Relaxed structures from a DFT study of interstitial O at the threading edge (a-type) dislocation in AlN (P63mc)

They can include metastable forms and reference structures, such as a clean host or a free molecule. Learned potentials proposed many of the starting structures, and made any amorphous part.

The host after the guest has left (340 Al and 340 N atoms), relaxed in r2SCAN:
680
Lattice="26.4386 0 -0.0002 1.6211 26.9622 -0.0001 0 0 9.9566" pbc="T T T"
Al 25.087 16.378 0.005
Al 1.536 16.659 0.001
Al 26.328 19.302 0.018
Al 2.864 19.496 0.004
Al 27.433 22.071 0.014
Al 23.536 18.903 0.081
Al 24.24 21.896 0.092
N 11.757 8.733 1.85
N 8.986 9.051 1.816
N 22.204 16.2 1.848
N 20.983 19.15 1.84
N 18.072 19.36 1.835
N 20.143 21.924 1.819
N 22.187 0.146 1.898
N 18.916 0.182 1.891
N 25.494 0.254 1.9
N 2.38 0.422 1.897
N 15.594 0.357 1.886
N 12.277 0.55 1.888
N 5.698 0.589 1.895
N 8.987 0.654 1.893
N 20.568 2.81 1.89
N 23.805 2.822 1.893
N 0.643 2.93 1.895
N 17.322 2.889 1.889
N 3.96 3.099 1.895
N 14.021 3.063 1.89
N 7.32 3.3 1.896
N 10.669 3.284 1.894
N 19.008 5.505 1.887
N 22.188 5.468 1.888
N 25.377 5.513 1.891
N 2.166 5.642 1.896
N 15.802 5.623 1.89
N 12.522 5.841 1.898
N 5.463 5.86 1.903
N 8.987 6.239 1.927
N 20.661 8.173 1.879
N 23.725 8.171 1.882
N 17.617 8.27 1.876
N 26.779 8.268 1.884
N 3.338 8.459 1.88
N 14.63 8.454 1.873
N 6.211 8.748 1.853
N 19.213 10.939 1.869
N 22.195 10.866 1.873
N 25.18 10.928 1.878
N 1.687 11.116 1.881
N 16.277 11.131 1.869
N 4.59 11.368 1.872
N 13.374 11.365 1.863
N 7.488 11.612 1.854
N 10.482 11.61 1.851
N 20.721 13.591 1.861
N 23.674 13.577 1.872
N 17.816 13.812 1.864
N 26.592 13.772 1.883
N 3.058 14.02 1.882
N 14.903 14.032 1.863
N 5.988 14.229 1.871
N 11.977 14.231 1.861
N 8.984 14.3 1.864
N 25.083 16.402 1.887
N 19.348 16.49 1.86
N 1.528 16.679 1.892
N 16.433 16.707 1.855
N 4.473 16.873 1.882
N 13.489 16.883 1.862
N 7.472 16.973 1.874
N 10.492 16.976 1.868
N 23.563 18.972 1.92
N 26.348 19.318 1.903
N 2.873 19.506 1.892
N 15.089 19.528 1.858
N 5.909 19.621 1.884
N 12.05 19.634 1.868
N 8.98 19.666 1.876
N 27.411 22.047 1.917
N 16.924 22.104 1.862
N 4.196 22.208 1.898
N 13.733 22.249 1.873
N 7.386 22.301 1.888
N 10.561 22.317 1.88
N 22.168 24.412 1.901
N 25.533 24.53 1.912
N 18.779 24.624 1.879
N 2.431 24.72 1.902
N 15.471 24.807 1.879
N 5.721 24.876 1.895
N 12.211 24.935 1.884
N 8.973 24.959 1.889
N 24.115 21.813 1.976
Al 19.46 18.308 2.44
Al 16.532 18.505 2.445
Al 22.612 20.536 2.445
Al 18.514 21.141 2.378
Al 15.29 21.313 2.441
Al 20.41 23.642 2.418
Al 17.081 23.89 2.44
Al 18.932 1.991 2.467
Al 22.185 1.956 2.471
Al 25.463 2.052 2.475
Al 2.334 2.213 2.475
Al 15.639 2.153 2.466
Al 5.669 2.392 2.473
Al 12.314 2.355 2.467
Al 8.992 2.468 2.47
Al 20.589 4.608 2.472
Al 23.79 4.62 2.475
Al 0.579 4.722 2.477
Al 17.381 4.687 2.47
Al 3.854 4.886 2.479
Al 14.123 4.855 2.472
Al 7.218 5.092 2.495
Al 10.777 5.074 2.494
Al 19.106 7.3 2.474
Al 22.192 7.262 2.476
Al 25.283 7.307 2.48
Al 1.912 7.431 2.483
Al 16.053 7.417 2.475
Al 4.908 7.623 2.483
Al 13.064 7.609 2.477
Al 7.727 7.928 2.488
Al 10.237 7.914 2.484
Al 20.683 9.961 2.474
Al 23.704 9.96 2.479
Al 17.688 10.064 2.471
Al 26.708 10.06 2.482
Al 3.223 10.255 2.48
Al 14.745 10.255 2.469
Al 6.121 10.521 2.473
Al 11.846 10.511 2.466
Al 8.985 10.749 2.467
Al 22.193 12.642 2.475
Al 19.211 12.722 2.468
Al 25.182 12.706 2.483
Al 1.678 12.909 2.483
Al 16.291 12.931 2.463
Al 4.586 13.154 2.478
Al 13.38 13.156 2.464
Al 7.503 13.362 2.475
Al 10.465 13.361 2.47
Al 23.688 15.334 2.483
Al 20.704 15.355 2.464
Al 17.82 15.613 2.451
Al 26.601 15.554 2.492
Al 3.059 15.812 2.485
Al 14.909 15.828 2.459
Al 5.998 16.002 2.479
Al 11.968 16.006 2.466
Al 8.984 16.07 2.473
Al 22.186 17.917 2.481
Al 25.045 18.163 2.526
Al 1.453 18.474 2.495
Al 4.424 18.656 2.484
Al 13.542 18.67 2.458
Al 7.457 18.753 2.475
Al 10.508 18.757 2.467
Al 25.868 21.063 2.506
Al 2.64 21.28 2.484
Al 5.819 21.404 2.475
Al 12.129 21.42 2.459
Al 8.978 21.451 2.468
Al 23.883 23.62 2.494
Al 27.255 23.831 2.484
Al 4.114 23.993 2.477
Al 13.812 24.04 2.456
Al 7.365 24.091 2.471
Al 10.586 24.108 2.465
Al 22.162 26.246 2.465
Al 25.482 26.337 2.476
Al 18.839 26.411 2.454
Al 2.375 26.51 2.477
Al 15.521 26.603 2.458
Al 5.692 26.67 2.473
Al 12.234 26.736 2.463
Al 8.975 26.758 2.468
N 7.695 7.835 4.34
N 10.268 7.826 4.337
N 11.841 10.482 4.348
N 8.983 10.719 4.325
N 10.456 13.34 4.346
N 20.69 15.317 4.34
N 17.796 15.574 4.338
N 22.174 17.862 4.35
N 19.409 18.231 4.337
N 16.522 18.484 4.343
N 18.455 21.118 4.313
N 18.931 2.014 4.379
N 22.187 1.976 4.383
N 25.465 2.077 4.384
N 2.335 2.242 4.385
N 15.636 2.181 4.378
N 5.672 2.419 4.388
N 12.308 2.382 4.382
N 8.991 2.491 4.385
N 20.591 4.621 4.376
N 23.79 4.635 4.378
N 0.576 4.74 4.38
N 17.384 4.702 4.376
N 3.849 4.908 4.385
N 14.127 4.875 4.379
N 7.232 5.123 4.391
N 10.758 5.108 4.388
N 19.112 7.298 4.366
N 22.193 7.263 4.369
N 25.279 7.307 4.371
N 1.897 7.424 4.37
N 16.066 7.407 4.363
N 4.875 7.599 4.362
N 13.094 7.582 4.357
N 17.681 10.047 4.359
N 20.681 9.951 4.362
N 23.707 9.951 4.367
N 26.714 10.048 4.369
N 3.227 10.237 4.368
N 14.738 10.232 4.357
N 6.124 10.492 4.353
N 22.193 12.626 4.36
N 19.195 12.698 4.352
N 25.193 12.691 4.368
N 1.688 12.893 4.372
N 16.272 12.904 4.353
N 4.597 13.134 4.365
N 13.365 13.132 4.353
N 7.508 13.342 4.35
N 23.694 15.311 4.36
N 26.598 15.546 4.379
N 3.062 15.795 4.375
N 14.895 15.806 4.35
N 6.002 15.989 4.365
N 11.958 15.99 4.352
N 8.981 16.058 4.357
N 24.999 18.166 4.402
N 1.428 18.461 4.39
N 4.414 18.649 4.379
N 7.452 18.75 4.369
N 13.537 18.659 4.354
N 10.505 18.752 4.362
N 22.629 20.627 4.374
N 25.842 21.077 4.425
N 2.625 21.288 4.397
N 15.283 21.313 4.355
N 5.812 21.412 4.382
N 12.128 21.425 4.365
N 8.975 21.458 4.373
N 23.88 23.644 4.415
N 20.413 23.708 4.352
N 17.076 23.913 4.364
N 27.249 23.854 4.399
N 4.111 24.014 4.389
N 7.364 24.109 4.381
N 10.585 24.123 4.374
N 13.809 24.057 4.368
N 22.162 26.27 4.388
N 18.836 26.448 4.372
N 25.484 26.362 4.391
N 2.376 26.539 4.388
N 15.515 26.631 4.374
N 5.694 26.697 4.386
N 8.975 26.781 4.381
N 12.231 26.758 4.377
Al 7.32 3.325 4.95
Al 10.669 3.309 4.947
Al 15.812 5.631 4.95
Al 12.534 5.847 4.933
Al 5.449 5.869 4.937
Al 8.985 6.294 4.856
Al 11.753 8.697 4.949
Al 8.985 8.991 4.937
Al 17.794 13.78 4.95
Al 19.322 16.419 4.936
Al 16.423 16.684 4.945
Al 23.46 19.014 4.949
Al 18.072 19.349 4.928
Al 15.092 19.52 4.945
Al 16.913 22.117 4.936
Al 13.735 22.258 4.948
Al 18.77 24.657 4.949
Al 15.47 24.828 4.947
Al 18.909 0.208 4.953
Al 22.185 0.17 4.96
Al 25.495 0.283 4.964
Al 15.591 0.383 4.952
Al 2.382 0.452 4.963
Al 5.7 0.613 4.959
Al 12.276 0.572 4.951
Al 8.988 0.673 4.954
Al 20.567 2.827 4.958
Al 23.806 2.843 4.96
Al 17.32 2.909 4.954
Al 0.643 2.955 4.961
Al 3.959 3.125 4.958
Al 14.021 3.086 4.951
Al 19.012 5.512 4.956
Al 22.188 5.477 4.959
Al 25.374 5.524 4.96
Al 2.156 5.654 4.956
Al 20.661 8.168 4.961
Al 23.725 8.169 4.964
Al 17.619 8.26 4.958
Al 26.776 8.263 4.966
Al 3.332 8.445 4.965
Al 14.635 8.436 4.957
Al 6.215 8.712 4.954
Al 19.204 10.921 4.96
Al 22.194 10.853 4.966
Al 25.187 10.915 4.971
Al 1.696 11.1 4.969
Al 16.264 11.108 4.955
Al 4.603 11.345 4.964
Al 13.361 11.341 4.954
Al 7.499 11.583 4.958
Al 10.47 11.58 4.955
Al 20.708 13.563 4.96
Al 23.679 13.557 4.974
Al 26.601 13.757 4.975
Al 3.073 13.999 4.971
Al 14.886 14.008 4.952
Al 6.001 14.209 4.966
Al 11.963 14.21 4.956
Al 8.983 14.284 4.959
Al 22.192 16.158 4.977
Al 25.068 16.39 4.989
Al 1.53 16.66 4.981
Al 4.477 16.856 4.974
Al 13.48 16.867 4.952
Al 7.473 16.962 4.965
Al 10.488 16.965 4.959
Al 26.307 19.307 5.003
Al 2.853 19.497 4.985
Al 5.903 19.618 4.972
Al 12.051 19.631 4.955
Al 8.979 19.665 4.963
Al 24.06 21.819 4.959
Al 19.978 22.011 4.981
Al 27.398 22.065 4.98
Al 4.191 22.221 4.973
Al 7.386 22.312 4.964
Al 10.562 22.326 4.956
Al 22.156 24.439 4.959
Al 25.53 24.56 4.973
Al 2.43 24.748 4.971
Al 5.722 24.899 4.965
Al 8.975 24.976 4.959
Al 12.212 24.952 4.952
Al 20.919 18.932 5.102
N 6.21 8.749 6.832
N 11.756 8.733 6.828
N 8.985 9.051 6.794
N 19.212 10.933 6.847
N 16.274 11.125 6.846
N 13.374 11.365 6.842
N 7.487 11.613 6.833
N 10.481 11.61 6.829
N 20.718 13.577 6.837
N 17.807 13.794 6.84
N 14.902 14.031 6.842
N 5.985 14.23 6.849
N 11.976 14.231 6.84
N 8.982 14.3 6.842
N 22.182 16.199 6.835
N 19.321 16.419 6.819
N 16.434 16.703 6.835
N 13.488 16.883 6.839
N 10.49 16.976 6.846
N 23.366 19.062 6.844
N 18.113 19.349 6.814
N 15.099 19.527 6.835
N 12.052 19.634 6.847
N 20.038 21.913 6.768
N 16.905 22.095 6.838
N 22.185 0.142 6.876
N 18.914 0.179 6.869
N 25.496 0.256 6.877
N 2.381 0.423 6.875
N 15.595 0.355 6.865
N 12.277 0.549 6.867
N 5.699 0.59 6.873
N 8.987 0.654 6.871
N 20.568 2.809 6.868
N 23.805 2.821 6.872
N 0.644 2.931 6.873
N 17.322 2.888 6.867
N 3.96 3.1 6.874
N 14.021 3.063 6.868
N 7.32 3.3 6.875
N 10.669 3.283 6.872
N 19.008 5.503 6.865
N 22.188 5.467 6.866
N 25.377 5.513 6.87
N 2.167 5.643 6.875
N 15.802 5.622 6.869
N 12.522 5.841 6.877
N 5.463 5.861 6.881
N 8.987 6.239 6.905
N 20.661 8.171 6.857
N 23.726 8.171 6.86
N 17.616 8.267 6.855
N 26.778 8.27 6.862
N 3.337 8.461 6.858
N 14.629 8.452 6.851
N 22.195 10.864 6.851
N 25.178 10.932 6.857
N 1.684 11.122 6.859
N 4.589 11.37 6.851
N 23.668 13.584 6.851
N 26.582 13.786 6.862
N 3.054 14.024 6.86
N 25.045 16.432 6.866
N 1.513 16.685 6.869
N 4.465 16.873 6.86
N 7.468 16.973 6.852
N 26.281 19.327 6.888
N 2.846 19.504 6.872
N 5.9 19.62 6.863
N 8.978 19.665 6.855
N 24.134 21.84 6.894
N 27.42 22.054 6.885
N 4.196 22.207 6.874
N 13.728 22.248 6.85
N 7.385 22.301 6.866
N 10.559 22.316 6.858
N 22.164 24.398 6.882
N 25.541 24.538 6.889
N 18.777 24.619 6.857
N 2.434 24.722 6.879
N 15.469 24.805 6.857
N 5.721 24.876 6.873
N 12.21 24.935 6.862
N 8.973 24.959 6.867
Al 18.932 1.99 7.446
Al 22.184 1.954 7.45
Al 15.639 2.151 7.445
Al 12.314 2.354 7.446
Al 8.992 2.468 7.448
Al 17.381 4.686 7.449
Al 17.686 10.061 7.45
Al 14.742 10.252 7.447
Al 11.845 10.511 7.444
Al 8.984 10.749 7.446
Al 19.206 12.713 7.447
Al 16.284 12.922 7.443
Al 13.378 13.155 7.443
Al 10.464 13.361 7.449
Al 20.692 15.329 7.449
Al 17.798 15.582 7.441
Al 14.905 15.828 7.438
Al 11.967 16.007 7.445
Al 22.068 17.927 7.447
Al 19.436 18.2 7.395
Al 16.538 18.499 7.426
Al 13.546 18.669 7.437
Al 10.508 18.757 7.445
Al 18.465 21.132 7.411
Al 15.277 21.312 7.428
Al 12.126 21.42 7.438
Al 8.977 21.451 7.446
Al 20.404 23.626 7.417
Al 17.076 23.886 7.423
Al 13.81 24.039 7.435
Al 7.365 24.091 7.449
Al 10.586 24.108 7.443
Al 22.159 26.242 7.444
Al 18.839 26.407 7.441
Al 15.52 26.602 7.438
Al 12.234 26.736 7.442
Al 8.975 26.758 7.447
Al 25.464 2.054 7.453
Al 2.334 2.214 7.453
Al 5.669 2.392 7.451
Al 20.589 4.607 7.45
Al 23.789 4.62 7.453
Al 0.579 4.723 7.455
Al 3.854 4.886 7.457
Al 14.124 4.854 7.451
Al 7.219 5.092 7.473
Al 10.777 5.074 7.473
Al 19.106 7.299 7.453
Al 22.192 7.262 7.455
Al 25.283 7.307 7.458
Al 1.912 7.432 7.461
Al 16.052 7.416 7.453
Al 4.907 7.624 7.461
Al 13.063 7.607 7.455
Al 7.726 7.929 7.466
Al 10.236 7.914 7.462
Al 20.683 9.959 7.453
Al 23.704 9.959 7.457
Al 26.707 10.063 7.46
Al 3.22 10.258 7.457
Al 6.12 10.522 7.451
Al 22.193 12.637 7.455
Al 25.177 12.712 7.462
Al 1.67 12.917 7.46
Al 4.582 13.156 7.456
Al 7.501 13.363 7.453
Al 23.673 15.342 7.47
Al 26.577 15.575 7.466
Al 3.047 15.816 7.463
Al 5.993 16.003 7.457
Al 8.981 16.07 7.451
Al 24.929 18.205 7.471
Al 1.411 18.476 7.473
Al 4.409 18.657 7.46
Al 7.452 18.753 7.452
Al 25.892 21.094 7.47
Al 2.643 21.283 7.46
Al 5.818 21.404 7.453
Al 23.904 23.639 7.457
Al 27.262 23.837 7.46
Al 4.116 23.994 7.455
Al 25.486 26.344 7.451
Al 2.377 26.512 7.454
Al 5.693 26.67 7.451
Al 22.839 20.687 7.626
N 21.501 20.697 9.077
N 19.112 7.298 9.345
N 22.193 7.264 9.348
N 25.279 7.308 9.349
N 1.897 7.425 9.348
N 16.067 7.407 9.341
N 4.875 7.599 9.34
N 13.095 7.582 9.335
N 7.695 7.835 9.318
N 10.268 7.826 9.316
N 17.682 10.048 9.338
N 20.682 9.952 9.341
N 23.706 9.952 9.345
N 26.713 10.049 9.347
N 3.227 10.236 9.345
N 14.738 10.232 9.336
N 6.124 10.492 9.331
N 11.841 10.481 9.326
N 8.983 10.719 9.303
N 22.193 12.629 9.338
N 19.198 12.701 9.332
N 25.191 12.693 9.346
N 1.691 12.89 9.349
N 16.274 12.904 9.333
N 4.598 13.133 9.343
N 13.365 13.132 9.331
N 7.509 13.342 9.328
N 10.456 13.34 9.324
N 20.69 15.329 9.324
N 23.691 15.32 9.343
N 17.8 15.573 9.328
N 14.896 15.805 9.328
N 6.004 15.988 9.342
N 11.959 15.99 9.331
N 8.982 16.058 9.335
N 22.186 17.905 9.302
N 25.032 18.146 9.342
N 19.4 18.213 9.279
N 16.519 18.483 9.316
N 7.455 18.749 9.347
N 13.538 18.659 9.331
N 10.506 18.752 9.339
N 18.466 21.119 9.326
N 15.286 21.315 9.339
N 12.129 21.425 9.344
N 20.426 23.703 9.335
N 17.078 23.91 9.34
N 13.81 24.057 9.347
N 18.931 2.012 9.358
N 22.187 1.978 9.361
N 25.467 2.081 9.362
N 2.336 2.244 9.363
N 15.637 2.177 9.356
N 5.673 2.42 9.366
N 12.308 2.381 9.361
N 8.991 2.491 9.363
N 20.591 4.621 9.354
N 23.79 4.636 9.356
N 0.576 4.741 9.359
N 17.384 4.701 9.354
N 3.849 4.908 9.363
N 14.127 4.873 9.358
N 7.232 5.123 9.369
N 10.758 5.108 9.366
N 26.609 15.537 9.351
N 3.066 15.794 9.352
N 1.443 18.458 9.362
N 4.42 18.648 9.354
N 25.9 21.091 9.4
N 2.642 21.29 9.374
N 5.817 21.412 9.36
N 8.977 21.458 9.351
N 23.91 23.653 9.389
N 27.26 23.86 9.378
N 4.115 24.016 9.367
N 7.366 24.109 9.359
N 10.586 24.124 9.352
N 22.168 26.273 9.364
N 18.838 26.437 9.355
N 25.49 26.375 9.367
N 2.379 26.543 9.366
N 15.516 26.629 9.353
N 5.695 26.698 9.364
N 8.976 26.781 9.36
N 12.232 26.758 9.355
N 23.026 20.619 9.491
Al 8.985 6.294 9.834
Al 18.909 0.203 9.931
Al 22.187 0.173 9.938
Al 25.5 0.29 9.943
Al 15.595 0.376 9.929
Al 2.384 0.454 9.942
Al 5.701 0.614 9.937
Al 12.277 0.571 9.929
Al 8.989 0.673 9.932
Al 20.567 2.827 9.936
Al 23.807 2.845 9.938
Al 17.32 2.908 9.932
Al 0.644 2.957 9.939
Al 3.96 3.126 9.936
Al 14.022 3.084 9.929
Al 7.321 3.325 9.928
Al 10.669 3.308 9.925
Al 19.012 5.513 9.934
Al 22.188 5.478 9.937
Al 25.374 5.525 9.938
Al 15.812 5.631 9.928
Al 2.157 5.654 9.934
Al 12.535 5.846 9.912
Al 5.45 5.869 9.915
Al 20.661 8.169 9.939
Al 23.725 8.17 9.942
Al 17.619 8.26 9.937
Al 26.776 8.263 9.944
Al 3.333 8.445 9.943
Al 14.635 8.436 9.936
Al 6.216 8.712 9.932
Al 11.753 8.697 9.927
Al 8.985 8.991 9.915
Al 19.205 10.923 9.939
Al 22.193 10.855 9.945
Al 25.186 10.916 9.948
Al 1.697 11.098 9.947
Al 16.265 11.108 9.934
Al 4.603 11.345 9.942
Al 13.361 11.341 9.933
Al 7.499 11.583 9.937
Al 10.47 11.58 9.933
Al 20.71 13.571 9.942
Al 17.796 13.781 9.932
Al 3.074 13.998 9.948
Al 14.886 14.009 9.93
Al 6.002 14.209 9.943
Al 11.963 14.21 9.934
Al 8.984 14.284 9.937
Al 22.19 16.191 9.944
Al 19.326 16.439 9.929
Al 16.423 16.685 9.924
Al 13.481 16.867 9.931
Al 7.475 16.962 9.943
Al 10.489 16.965 9.937
Al 20.905 19.06 9.93
Al 18.072 19.345 9.907
Al 15.093 19.521 9.925
Al 5.907 19.618 9.949
Al 12.052 19.631 9.933
Al 8.981 19.665 9.941
Al 20.183 21.899 9.911
Al 16.937 22.113 9.919
Al 7.389 22.313 9.943
Al 10.564 22.326 9.935
Al 13.739 22.258 9.928
Al 22.159 24.442 9.934
Al 18.791 24.626 9.924
Al 15.475 24.824 9.925
Al 5.724 24.9 9.944
Al 8.976 24.977 9.937
Al 12.213 24.952 9.931
Al 23.677 13.562 9.953
Al 26.605 13.752 9.952
Al 4.48 16.856 9.951
Al 4.2 22.223 9.953
Al 25.546 24.582 9.953
Al 2.436 24.753 9.951
